1. an isolated pair of neutral Ni and Ba atoms, lowest electronic state found, spin-unrestricted: scalar-relativistic ωB97M-V (remark: unlike r2SCAN's) difference between the numbers of majority- and minority-spin electrons at 0.6 Å 2
2. O–Mn pair (neutral atoms, isolated), spin treatment: unrestricted, state: lowest found: scalar-relativistic PBE0 (remark: unlike r2SCAN's) difference between the numbers of majority- and minority-spin electrons at 0.4 Å 1
3. an isolated pair of neutral Na and Br atoms, lowest electronic state found, spin-unrestricted: scalar-relativistic LDA (remark: unlike r2SCAN's) difference between the numbers of majority- and minority-spin electrons at 0.3 Å 0.00
4. In–Ba pair (neutral atoms, isolated), spin treatment: unrestricted, state: lowest found: scalar-relativistic PBE0 (remark: unlike r2SCAN's) difference between the numbers of majority- and minority-spin electrons at 0.6 Å 3, difference between the numbers of majority- and minority-spin electrons at 0.9 Å 3
5. an isolated pair of neutral Zn and Cs atoms, lowest electronic state found, spin-unrestricted: scalar-relativistic r2SCAN difference between the numbers of majority- and minority-spin electrons at 1.3 Å 1, difference between the numbers of majority- and minority-spin electrons at 1.4 Å 1, difference between the numbers of majority- and minority-spin electrons at 1.5 Å 1, difference between the numbers of majority- and minority-spin electrons at 1.6 Å 1, difference between the numbers of majority- and minority-spin electrons at 1.8 Å 1, difference between the numbers of majority- and minority-spin electrons at 2 Å 1
6. Cl–Ga pair (neutral atoms, isolated), spin treatment: unrestricted, state: lowest found: scalar-relativistic r2SCAN difference between the numbers of majority- and minority-spin electrons at 1.8 Å 0.00, difference between the numbers of majority- and minority-spin electrons at 2 Å 0.00
7. B–Ge pair (neutral atoms, isolated), spin treatment: unrestricted, state: lowest found: scalar-relativistic r2SCAN difference between the numbers of majority- and minority-spin electrons at 0.1 Å 1, difference between the numbers of majority- and minority-spin electrons at 0.125 Å 1, difference between the numbers of majority- and minority-spin electrons at 0.15 Å 1, difference between the numbers of majority- and minority-spin electrons at 0.2 Å 1, difference between the numbers of majority- and minority-spin electrons at 0.25 Å 1, difference between the numbers of majority- and minority-spin electrons at 0.3 Å 1
8. B–Nb pair (neutral atoms, isolated), spin treatment: unrestricted, state: lowest found: scalar-relativistic ωB97M-V (remark: unlike r2SCAN's) difference between the numbers of majority- and minority-spin electrons at 0.7 Å 2, difference between the numbers of majority- and minority-spin electrons at 0.8 Å 2, difference between the numbers of majority- and minority-spin electrons at 0.9 Å 2, difference between the numbers of majority- and minority-spin electrons at 1.2 Å 0.00, difference between the numbers of majority- and minority-spin electrons at 1.3 Å 0.00, difference between the numbers of majority- and minority-spin electrons at 1.4 Å 0.00
9. Cu–I pair (neutral atoms, isolated), spin treatment: unrestricted, state: lowest found: scalar-relativistic Hartree-Fock (remark: unlike r2SCAN's) difference between the numbers of majority- and minority-spin electrons at 0.3 Å 2, difference between the numbers of majority- and minority-spin electrons at 0.4 Å 2, difference between the numbers of majority- and minority-spin electrons at 0.45 Å 0.00, difference between the numbers of majority- and minority-spin electrons at 0.7 Å 2
10. Sc–Tc pair (neutral atoms, isolated), spin treatment: unrestricted, state: lowest found: scalar-relativistic Hartree-Fock (remark: unlike r2SCAN's) difference between the numbers of majority- and minority-spin electrons at 0.8 Å 2, difference between the numbers of majority- and minority-spin electrons at 1.4 Å 2, difference between the numbers of majority- and minority-spin electrons at 1.5 Å 2, difference between the numbers of majority- and minority-spin electrons at 2 Å 4
11. Na–K pair (neutral atoms, isolated), spin treatment: unrestricted, state: lowest found: scalar-relativistic PBE0 (remark: unlike r2SCAN's) difference between the numbers of majority- and minority-spin electrons at 0.7 Å 0.00
12. N–Cr pair (neutral atoms, isolated), spin treatment: unrestricted, state: lowest found: scalar-relativistic r2SCAN difference between the numbers of majority- and minority-spin electrons at 0.8 Å 3, difference between the numbers of majority- and minority-spin electrons at 0.9 Å 3, difference between the numbers of majority- and minority-spin electrons at 1 Å 3, difference between the numbers of majority- and minority-spin electrons at 1.1 Å 3, difference between the numbers of majority- and minority-spin electrons at 1.2 Å 3, difference between the numbers of majority- and minority-spin electrons at 1.3 Å 3
13. Cu–In pair (neutral atoms, isolated), spin treatment: unrestricted, state: lowest found: scalar-relativistic Hartree-Fock (remark: unlike r2SCAN's) difference between the numbers of majority- and minority-spin electrons at 1.6 Å 2, difference between the numbers of majority- and minority-spin electrons at 1.8 Å 2, difference between the numbers of majority- and minority-spin electrons at 2 Å 2
14. Al–Fe pair (neutral atoms, isolated), spin treatment: unrestricted, state: lowest found: scalar-relativistic ωB97M-V (remark: unlike r2SCAN's) difference between the numbers of majority- and minority-spin electrons at 1.2 Å 1, difference between the numbers of majority- and minority-spin electrons at 1.3 Å 1
15. an isolated pair of neutral Co and Ba atoms, lowest electronic state found, spin-unrestricted: scalar-relativistic MP2 (remark: unlike r2SCAN's) difference between the numbers of majority- and minority-spin electrons at 0.45 Å 3
16. an isolated pair of neutral Ag and Sn atoms, lowest electronic state found, spin-unrestricted: scalar-relativistic r2SCAN difference between the numbers of majority- and minority-spin electrons at 0.35 Å 3, difference between the numbers of majority- and minority-spin electrons at 0.4 Å 1, difference between the numbers of majority- and minority-spin electrons at 0.45 Å 1, difference between the numbers of majority- and minority-spin electrons at 0.6 Å 1, difference between the numbers of majority- and minority-spin electrons at 0.7 Å 1, difference between the numbers of majority- and minority-spin electrons at 0.8 Å 1
17. an isolated pair of neutral Fe and Kr atoms, lowest electronic state found, spin-unrestricted: scalar-relativistic ωB97M-V (remark: unlike r2SCAN's) difference between the numbers of majority- and minority-spin electrons at 0.4 Å 2
18. He–Al pair (neutral atoms, isolated), spin treatment: unrestricted, state: lowest found: scalar-relativistic CCSD(T) (remark: unlike r2SCAN's) difference between the numbers of majority- and minority-spin electrons at 0.4 Å 1
19. V–Cr pair (neutral atoms, isolated), spin treatment: unrestricted, state: lowest found: scalar-relativistic ωB97M-V (remark: unlike r2SCAN's) difference between the numbers of majority- and minority-spin electrons at 0.35 Å 1
20. Sc–Hg pair (neutral atoms, isolated), spin treatment: unrestricted, state: lowest found: scalar-relativistic MP2 (remark: unlike r2SCAN's) difference between the numbers of majority- and minority-spin electrons at 2.2 Å 1, difference between the numbers of majority- and minority-spin electrons at 2.4 Å 1, difference between the numbers of majority- and minority-spin electrons at 2.6 Å 1
21. H–Ar pair (neutral atoms, isolated), spin treatment: unrestricted, state: lowest found: scalar-relativistic r2SCAN difference between the numbers of majority- and minority-spin electrons at 0.05 Å 1, difference between the numbers of majority- and minority-spin electrons at 0.07 Å 1, difference between the numbers of majority- and minority-spin electrons at 0.1 Å 1, difference between the numbers of majority- and minority-spin electrons at 0.125 Å 1, difference between the numbers of majority- and minority-spin electrons at 0.15 Å 1, difference between the numbers of majority- and minority-spin electrons at 0.2 Å 1
22. N–La pair (neutral atoms, isolated), spin treatment: unrestricted, state: lowest found: scalar-relativistic r2SCAN difference between the numbers of majority- and minority-spin electrons at 1.2 Å 0.00, difference between the numbers of majority- and minority-spin electrons at 1.3 Å 0.00, difference between the numbers of majority- and minority-spin electrons at 1.4 Å 0.00, difference between the numbers of majority- and minority-spin electrons at 1.5 Å 0.00
23. He–Hf pair (neutral atoms, isolated), spin treatment: unrestricted, state: lowest found: scalar-relativistic PBE0 (remark: unlike r2SCAN's) difference between the numbers of majority- and minority-spin electrons at 0.2 Å 4
24. an isolated pair of neutral Ne and Os atoms, lowest electronic state found, spin-unrestricted: scalar-relativistic MP2 (remark: unlike r2SCAN's) difference between the numbers of majority- and minority-spin electrons at 1.6 Å 4
25. free pair of neutral thallium atoms, spin treatment: unrestricted, state: lowest found: scalar-relativistic Hartree-Fock (remark: unlike r2SCAN's) difference between the numbers of majority- and minority-spin electrons at 0.6 Å 4
26. an isolated pair of neutral Tc and Bi atoms, lowest electronic state found, spin-unrestricted: scalar-relativistic PBE0 (remark: unlike r2SCAN's) difference between the numbers of majority- and minority-spin electrons at 0.5 Å 2, difference between the numbers of majority- and minority-spin electrons at 1 Å 0.00, difference between the numbers of majority- and minority-spin electrons at 1.5 Å 0.00, difference between the numbers of majority- and minority-spin electrons at 2.2 Å 2
27. an isolated pair of neutral Kr and Os atoms, lowest electronic state found, spin-unrestricted: scalar-relativistic PBE0 (remark: unlike r2SCAN's) difference between the numbers of majority- and minority-spin electrons at 0.35 Å 0.00
28. Co–I pair (neutral atoms, isolated), spin treatment: unrestricted, state: lowest found: scalar-relativistic ωB97M-V (remark: unlike r2SCAN's) difference between the numbers of majority- and minority-spin electrons at 0.35 Å 2, difference between the numbers of majority- and minority-spin electrons at 1.2 Å 0.00
29. O–Kr pair (neutral atoms, isolated), spin treatment: unrestricted, state: lowest found: scalar-relativistic r2SCAN difference between the numbers of majority- and minority-spin electrons at 2 Å 2, difference between the numbers of majority- and minority-spin electrons at 2.2 Å 2, difference between the numbers of majority- and minority-spin electrons at 2.4 Å 2, difference between the numbers of majority- and minority-spin electrons at 2.6 Å 2, difference between the numbers of majority- and minority-spin electrons at 2.8 Å 2
30. Cl–Hf pair (neutral atoms, isolated), spin treatment: unrestricted, state: lowest found: scalar-relativistic LDA (remark: unlike r2SCAN's) difference between the numbers of majority- and minority-spin electrons at 1.2 Å 1
31. Li–Cl pair (neutral atoms, isolated), spin treatment: unrestricted, state: lowest found: scalar-relativistic LDA (remark: unlike r2SCAN's) difference between the numbers of majority- and minority-spin electrons at 0.1 Å 0.00
32. an isolated pair of neutral O and P atoms, lowest electronic state found, spin-unrestricted: scalar-relativistic Hartree-Fock (remark: unlike r2SCAN's) difference between the numbers of majority- and minority-spin electrons at 0.15 Å 3